| Crystal | Space group | System | Functional | Result | measured |
|---|---|---|---|---|---|
| Ba2CuZn | R3m | - | LDA | density of states within about 0.2 eV of the Fermi energy 0.823 states/eV per atom; ⟨v_F⟩ 4.042 10⁵ m/s | - |
| CaRhN | #131 | - | GGA-PBEsol | density of states within about 0.2 eV of the Fermi energy 0.452 states/eV per atom; Voigt–Reuss–Hill shear modulus 54.65 GPa; Young's modulus (Voigt–Reuss–Hill average) 140.4 GPa; C11 377.6 GPa; C12 74.51 GPa; C13 69.71 GPa | - |
| InTe | Fm-3m | +4.5% shear strain between [001] and [110] | MS1 | density of states within about 0.2 eV of the Fermi energy 0.457 states/eV per atom; ⟨v_F⟩ 10.13 10⁵ m/s; E_strain 3.538 meV/atom; shear stress 0.762 GPa | - |
| V2Ni3 | #139 | on the lattice of V2Pd3 | LDA | density of states within about 0.2 eV of the Fermi energy 1.250 states/eV per atom | - |
| MgNiCuZn | #216 | at 7.5 GPa | HSE | density of states within about 0.2 eV of the Fermi energy 0.303 states/eV per atom; ⟨v_F⟩ 10.71 10⁵ m/s | - |
| OsCu5 | #65 | on the lattice of OsPt5 | GGA-PBEsol | density of states within about 0.2 eV of the Fermi energy 0.933 states/eV per atom | - |
| ZrAu3 | I4/mmm | - | r2SCAN+SOC | density of states within about 0.2 eV of the Fermi energy 0.529 states/eV per atom; ⟨v_F⟩ 5.426 10⁵ m/s | - |
| CaZnSi | Imma | - | SG4 | density of states within about 0.2 eV of the Fermi energy 0.333 states/eV per atom | - |
| Sc2Sn | #194 | - | r²SCAN | density of states within about 0.2 eV of the Fermi energy 1.424 states/eV per atom; intraband plasma frequency ω_p (isotropic average) 3.288 eV; intraband plasma frequency ω_p (E ∥ ab) 2.485 eV; ω_p ∥ c 4.482 eV; directionally averaged resistivity–mean free path product 12.27 10⁻¹⁶ Ω m²; in-plane ρ_0 × λ (⊥ c) 20.29 10⁻¹⁶ Ω m² | - |
| fluorite-type CoSi2 | Fm-3m | -2% uniaxial strain along [111] | GGA-PBEsol | density of states within about 0.2 eV of the Fermi energy 0.340 states/eV per atom; ⟨v_F⟩ 7.455 10⁵ m/s; intraband plasma frequency ω_p (isotropic average) 6.457 eV; intraband plasma frequency ω_p (E ∥ ab) 6.425 eV; ω_p ∥ c 6.522 eV; directionally averaged resistivity–mean free path product 9.292 10⁻¹⁶ Ω m² | unstrained CoSi2 (Fm-3m): plasma energy = 5.8 eV (optical) |
| CaAg2Ge2 | #139 | - | HISS | density of states within about 0.2 eV of the Fermi energy 0.245 states/eV per atom | - |
| TaAu3 | #59 | - | LDA | density of states within about 0.2 eV of the Fermi energy 0.321 states/eV per atom | - |